{"compound": "amorphous In-Ga-Zn-O (In:Ga:Zn = 5:1:3)", "system": "O atom (bonded to 2 In and 2 Zn at 1.89 to 2.29 Å), defect-free, quenched sample 4", "method": "LAK on r2SCAN geometries", "remark": "such values missed their lab check; a learned potential made the glass", "quadrupole coupling C_Q of ¹⁷O [MHz]": 1.65}
{"compound": "decomposition of surface-bound RhH(CO) to surface-bound Rh(CO) and hydrogen adatom on Rh(111)", "method": "RPBE//rev-vdW-DF2", "activation barrier from the adsorbed reactant [eV]": 0.07}